GGA-PBEsol gives TaMoC2 in P-6m2 an E_f of -0.2 eV per atom.
GGA-PBEsol gives Pb at the Sb position (Pb_Sb) in half-Heusler NiMnSb (1/8 substitution) a DOS within ~0.4 eV of EF of 0.306 states/eV per atom, a spin polarisation near the Fermi level of 66.16 %, a total magnetic moment per cell of 31 μ_B and a largest local magnetic moment (spin contribution) of 3.599 μ_B.
GGA-PBEsol predicts that a (110) thin film of AgSc (thickness ~7 Å, La replacing the outermost Sc atoms) has a ⟨dNN⟩ of 2.889 Å, a vertical height h between the lowest and highest atoms of 5.866 Å and a substituent–host NN distance in the slab of 3.017 Å.
MACE-MPA-0 (machine-learned potential) gives Pb at the Ga position (Pb_Ga) in zincblende GaN in F-43m (1/16 substitution) a substitution energy E_sub of 3.6 eV.